- hydrogen interstitial near the interface between orthorhombic Hf$_{0.5}$Zr$_{0.5}$O$_2$(100) and amorphous SiO$_2$, site in a-SiO$_2$ at 1.8 Å from interface no. 1, bound to 1 O in the +1 state and to 1 Si in the -1 state: HISS (remark: one site in one model; a metastable level in HSE06; the H stays a proton, with its electrons on the stack's own atoms; its depth differs with its charge; the same calculation in HSE06 missed its lab check) (+1/0) charge transition level above the VBM of orthorhombic Hf$_{0.5}$Zr$_{0.5}$O$_2$ 6.29 eV, (0/-1) charge transition level above the VBM of orthorhombic Hf$_{0.5}$Zr$_{0.5}$O$_2$ 3.31 eV